Calculations on Li$_2$CrSe$_2$ (#115) with HSEsol yield a largest on-site spin moment of 3.854 μ_B.

Calculations on La2Au4AgGa (R-3m) with MACE-MPA-0 (machine-learned potential) yield a lowest zone-center optical phonon frequency (negative if imaginary) of 10.18 cm⁻¹.

Calculations on MgSnO$_2$ (#6) with r²SCAN yield a theoretical E$_g$ of 2.03 eV.

Calculations on ordered Sn$_{0.125}$Si$_{0.875}$C (#156) (uniaxial strain ∥ [0001]: -1%) with PBE+D3 yield a cell volume per atom of 11.0 Å³/atom.

Calculations on GaAlN2 (Cm) with PBEsol+D3(BJ) (remark: doubtful: it includes the strain energy of another functional's geometry) yield a ΔH$_f$ of -1.04 eV/atom.

With GGA-PBE, we obtain for SnSiO4 (P21) an average of the 4 shortest interatomic distances from the Sn site of 1.965 Å.

With rev-vdW-DF2, we obtain for Ga$_2$NP (#187) a ρ$_{calc}$ of 4.263 g/cm3, a ⟨d$_{NN}$⟩ of 2.110 Å, an a of 3.655 Å, a c-axis length of 6.207 Å and an average of the 3 shortest interatomic distances from the Ga site of 2.110 Å.

With PBE+D3(BJ), we obtain for TaW$_3$S$_8$ (#25) (at p = 8 GPa) a cell volume per atom of 16.0 Å³/atom.

Calculations on Nb$_2$Si$_3$C$_3$Sn$_2$ (#160) with LDA yield a cell volume per atom of 15.0 Å³/atom.

With r²SCAN, we obtain for Sn$_3$GeSi$_3$ (#8) (under +0.75% shear between [001] and [010]) a ⟨d$_{NN}$⟩ of 2.478 Å, a shortest Sn nearest-neighbour distance of 2.576 Å and a maximum distance from Sn to its first-shell neighbors of 2.828 Å.

Calculations on Mn$_2$PtPdNi$_4$ (#47) with GGA-PBE yield a ΔH$_f$ of -0.18 eV/atom.

With HSE, we obtain for Ba2ZrTiO6 (Fm-3m) a theoretical smallest direct gap of 3.920 eV.

Calculations on TaHf$_2$C$_3$ (#71) with PET-OMat-S (machine-learned potential) yield a lowest zone-center optical phonon frequency (negative if imaginary) of 131.6 cm⁻¹.

Calculations on ordered Ga$_{0.6}$Al$_{0.4}$Sb (#160) (at p = 6 GPa) with GGA-PBE yield a cell volume per atom of 27.2 Å³/atom.

Calculations on ordered InSe$_{0.75}$S$_{0.25}$ (#156) (P3m1 ordering, 0% unlike pairs) with LAK yield a theoretical E$_g$ of 1.18 eV.

With GGA-PBE, we obtain for GeSiN$_2$O (#8) (uniaxial strain ∥ [010]: -1.5%) a cell volume per atom of 13.0 Å³/atom.

With LDA, we obtain for a sheet of Bi2Se2Te (+1% biaxial strain in its plane) an EA of 5.12 eV.

Calculations on CsCl (P63/mmc) with GW (G0W0 from PBE) yield a theoretical smallest direct gap of 7.238 eV. Experimentally, CsCl (Pm-3m) has a band gap of 8.3 eV.

With GGA-PBE, we obtain for TiSn$_2$N$_4$ (#122) a theoretical smallest direct gap of 1.305 eV.

Calculations on a 2D form of iron thiogallate (FeGa$_2$S$_4$) (ε$_{biax}$ = +2.25% in plane) with rSCAN yield a magnetic moment per atom of 0.57 μB/atom.

Calculations on B$_3$V$_3$N$_8$ (#174) (uniaxial strain ∥ [1$\bar{1}$00]: -4.5%) with GGA-PBEsol yield an average DOS within approximately ±0.4 eV of the Fermi level of 0.156 states/eV per atom, a strain energy E$_s$ of 12.12 meV/atom and a uniaxial tensile stress (negative in compression) of -8.716 GPa.

With r²SCAN, we obtain for In4P2AsSb (P-42m) a cell volume per atom of 28.6 Å³/atom.

With GGA-PBEsol, we obtain for bcc sodium an a of 4.153 Å, a ρ$_{calc}$ of 1.066 g/cm3 and a ⟨d$_{NN}$⟩ of 3.597 Å. When Na (Im-3m) is measured, a = 4.28 Å and the density is 0.971 g/cm³ (cubic, 298 K).

With GGA-PBEsol, we obtain for HgZnSnS$_4$ (#82) a hole eff. mass (directional harmonic avg.) of 0.345 m_e.